{"compound": "La interstitial in a-Mo2C", "system": "optimized from starting points in the largest free-volume pockets, avg. over sites", "method": "DFT-r2SCAN", "remark": "this method missed its lab check; a learned potential made the glass; a lower path may be missing; single hops understate the barrier to diffusion", "barrier of the easiest single hop [eV]": 2.65, "solution energy at the easiest hop's saddle (against bulk La) [eV]": 4.25}